Computed values

Cu_Pt (site 2 of 4) in Zr₂NbPt₉ in P4/mmm (1 in every 18 substituted) was studied in optPBE-vdW (remark: doubtful: it includes the strain energy of another functional's geometry), where its substitution energy equals 1.44 eV.
Zn_Ir (site 1 of 2) in NbIr in Pmma (1 in every 12 substituted) was studied in r²SCAN+D3(BJ)-ATM+SOC (remark: doubtful: it includes the strain energy of another functional's geometry), where its substitution energy equals 1.03 eV.
Within PBEsol, Cl_Br in Tl₅Te₂Br in I4/mcm (1 in every 4 substituted) is found to have a substitution energy of -0.06 eV.
Ni_Fe in ScCoFeGe₂ in I-4m2 (1 in every 5 substituted) was studied in PBEsol, where its substitution energy equals -0.50 eV.
Mo_Ta in TaWSi in Pnma (1 in every 8 substituted) was studied in LDA (remark: doubtful: it includes the strain energy of another functional's geometry), where its substitution energy equals 0.71 eV.
Within PET-MAD-S 1.6 (machine-learned potential), Ge_C in cubic zirconium carbide (1 in every 16 substituted) is found to have a substitution energy of 2.51 eV.
Y substituting for Ba in BaTi2HfO6 in Pmn21 (1 in 4) was studied in r²SCAN+D3(BJ)-ATM (remark: doubtful: it includes the strain energy of another functional's geometry), where its substitution energy equals -0.52 eV.
Zn_Al in SrTaIr₂Al in I-4m2 (1 in every 5 substituted) was studied in LDA (remark: doubtful: it includes the strain energy of another functional's geometry), where its substitution energy equals 1.10 eV.
Ge_P in AuPSe₄ in P-1 (1 in every 6 substituted) was studied in rVV10, where its substitution energy equals 0.06 eV.
Within LDA, Ni_Pt (site 4 of 4) in V₂Pt₉Au in P4/mmm (1 in every 18 substituted) (remark: doubtful: it includes the strain energy of another functional's geometry) is found to have a substitution energy of 0.17 eV.
Ga substituting for B in ZrCo3B2 in P6/mmm (1 in 12) was studied in PBEsol, where its substitution energy equals 1.05 eV.
Within HSE06, Ru_Ge in CuAl2-type iron digermanide (1 in every 16 substituted) is found to have a substitution energy of 0.41 eV.
Within HSE06, Pt substituting for Pd in 1T-PdSe2 in P-3m1 (1 in 9) (remark: doubtful: it includes the strain energy of another functional's geometry) is found to have a substitution energy of -0.49 eV.
Within r2SCAN, Cu substituting for Cr in WCrMn4 in F-43m (1 in 4) (remark: doubtful: the cell isn't fully relaxed) is found to have a substitution energy of -0.66 eV.
Cl_O (next to 1 Ca and 2 Sn) in K₂CaSnO₄ in P2/m (1 in every 16 substituted) was studied in SevenNet-0 (machine-learned potential), where its substitution energy equals 1.42 eV.
Within r2SCAN, Nb_Ta in ScTaFe₄ in F-43m (1 in every 4 substituted) is found to have a substitution energy of 0.11 eV.